Simulation summary

Formula	Symmetry	Method	Remark	Incompressibility [GPa]	experiment
LiSbO2	P2_1/m, no. 11	DFT (PBEsol)	-	22	-
Ti4NiPt	P4/mmm	DFT (PBEsol)	-	164	-
Ti3Co2Cu	P4/mmm	DFT (PBEsol)	-	173	-
Na2K3I5	Immm, no. 71	PET-OMAD-S (machine-learned potential)	-	13	-
Mg4GaSn	P4/mmm	PET-OMat-S (machine-learned potential)	-	40	-
Zn2CaRb2S4	C2/m, no. 12	SevenNet-0 (machine-learned potential)	-	27	-
V3Ta3N10	Amm2, no. 38	MACE-MPA-0 (machine-learned potential)	-	193	-
La3BaTeS3	Imma, no. 74	SevenNet-l3i5 (machine-learned potential)	-	65	-
GaCu2CaGe	Imm2, no. 44	DFT (PBEsol)	-	84	-
CuAsO2	P-1, no. 2	rVV10	-	38	-
Zn3Pd2Sc	P6/mmm, no. 191	HSEsol	-	128	-
GaAg2S3	Cc, no. 9	DFT (PBEsol)	-	71	-
PdBaO3	C2/m, no. 12	MACE-MPA-0+D3(BJ) (machine-learned potential)	-	69	-
Ni6Zn8Ga	R-3	DFT (PBEsol)	-	130	-
ZrHfSiGeO8	I-4m2, no. 119	DFT (r2SCAN)	-	226	-
CuNi3Co2	P-3m1, no. 164	MACE-MPA-0 (machine-learned potential)	-	186	-
AlRu4Ta2Ti	R-3m, no. 166	PET-MAD-S 1.6 (machine-learned potential)	-	187	-
NbC	P-6m2, no. 187	DFT (r2SCAN)	-	279	NbC (Fm-3m): bulk modulus = 300 GPa (ultrasonic)
GaInSSe	P2/m, no. 10	DFT (r2SCAN)	doubtful: it relaxed to a cell whose proportions differ from the given one's by over 8%	26	-
α-quartz GeO2	P3221	DFT (r2SCAN)	-	44	bulk modulus = 35 GPa (quartz)
Ta2Si3Ge	Amm2	PET-OMat-S (machine-learned potential)	-	166	-
PbGe5Se6	P-62m, no. 189	PET-OMat-S (machine-learned potential)	-	44	-
Ag5Cu3	I4mm	EAM (force field)	-	129	-
TiTaO4	P21/c	DFT (PBEsol)	-	223	-
Bi4Pt3Te2	P31m, no. 157	PET-OMat-S (machine-learned potential)	-	27	-
Ti4Ag3Co	C222, no. 21	EAM (force field)	-	120	-
NbK2Br2I4	C2/m, no. 12	PET-OMAD-S (machine-learned potential)	-	13	-
Sn2CuAu2Ni	Immm, no. 71	SevenNet-l3i5 (machine-learned potential)	-	94	-
Mg2MnIBr5	Cm	r²SCAN+rVV10	-	20	-
GaIn3As2Sb2	Amm2, no. 38	DFT (r2SCAN)	-	51	-
CsNaCd2Sb2	P-3m1	DFT (PBEsol)	-	26	-
Ni6Pd2Fe	C2/m, no. 12	EAM (force field)	-	151	-